| Compound | System | Method | Remark | Orders of magnitude in uptake-rate ratio, TiN(100) over SiO2, at 250 °C | Orders of magnitude in uptake-rate ratio, TiN(100) over SiO2, at 400 °C | Orders of magnitude in uptake-rate ratio, TiN(100) over SiO2, at 550 °C |
|---|---|---|---|---|---|---|
| pristine TiN(100) against an amorphous SiO2 surface carrying 4.1 OH groups per nm² | initial uptake of WCl5 after the inhibitor aniline (100 Pa; a layer with a one-molecule gap in each cell wherever it stays), precursor partial pressure 10 Pa | transition-state theory on rev-vdW-DF2//r²SCAN+rVV10 (no better than guessing on published processes) | this method missed its lab check on sticking probabilities; first steps on ideal surfaces, not a film's selectivity; one patch of a glass that a learned potential made; the slab has a lower form; this approach missed its lab check on selectivity; uptake on TiN(100) is rough | 1.3 | 2.0 | 2.3 |